First-principles data

[ωB97X-D3(BJ)] gaseous EtCpH, name: 1-ethylcyclopentadiene: Hirshfeld partial charge on the CH₃ unit = 0.01 e, least positive Hirshfeld partial charge among the CH₂ groups = 0.02 e, maximum Hirshfeld group charge q_max(CH₂) = 0.05 e, Hirshfeld atomic charge of the C with no bonds to H = -0.02 e, least positive Hirshfeld partial charge among the CH groups = -0.03 e, maximum Hirshfeld group charge q_max(CH) = -0.02 e
[ωB97X-D3(BJ)] gaseous toluene: Hirshfeld partial charge on the CH₃ unit = 0.04 e, Hirshfeld atomic charge of the C with no bonds to H = -0.01 e, Hirshfeld charge on each CH group = -0.01 e
[ωB97X-D3(BJ)] gaseous 4-MeOC6H4NH2, name: 4-methoxyaniline: Hirshfeld partial charge on the CH₃ unit = 0.12 e
[ωB97X-D3(BJ)] gaseous EtCp, name: ethylcyclopentadienyl radical: Hirshfeld partial charge on the CH₃ unit = 0.02 e, Hirshfeld partial charge on the CH₂ unit = 0.04 e, Hirshfeld atomic charge of the C with no bonds to H = 0.03 e, least positive Hirshfeld partial charge among the CH groups = -0.06 e, maximum Hirshfeld group charge q_max(CH) = 0.03 e, Hirshfeld spin population on the CH₃ group = 0.00
[ωB97X-D3(BJ)] gaseous CF3CH2CH3⁺, doublet, cation of: 1,1,1-trifluoropropane: Hirshfeld partial charge on the CH₃ unit = 0.24 e, Hirshfeld partial charge on the CH₂ unit = 0.27 e, Hirshfeld atomic charge of the C with no bonds to H = 0.35 e, Hirshfeld (stockholder) charge of each F atom = 0.04 e, Hirshfeld spin population on the CH₃ group = 0.14, Hirshfeld spin population on the CH₂ group = 0.34
[ωB97X-D3(BJ)] gaseous OAc, name: the neutral radical of the acetato ligand: Hirshfeld partial charge on the CH₃ unit = 0.13 e, Hirshfeld atomic charge of the C with no bonds to H = 0.19 e, Hirshfeld (stockholder) charge of each O atom = -0.16 e, Hirshfeld spin population on the CH₃ group = 0.01, spin population (Hirshfeld) on the C atom with no C–H bond = 0.02, Hirshfeld spin population on each O atom = 0.48
[ωB97X-D3(BJ)] gaseous C2H5I, name: iodoethane: Hirshfeld partial charge on the CH₃ unit = 0.02 e, Hirshfeld partial charge on the CH₂ unit = 0.02 e, Hirshfeld charge on I = -0.04 e
[ωB97X-D3(BJ)] gaseous C2H5Br⁺, doublet, cation of: bromoethane: Hirshfeld partial charge on the CH₃ unit = 0.19 e, Hirshfeld partial charge on the CH₂ unit = 0.21 e, Hirshfeld charge on Br = 0.59 e, Hirshfeld spin population on the CH₃ group = 0.08, Hirshfeld spin population on the CH₂ group = 0.04, integrated spin density on the Br atom (Hirshfeld partitioning) = 0.87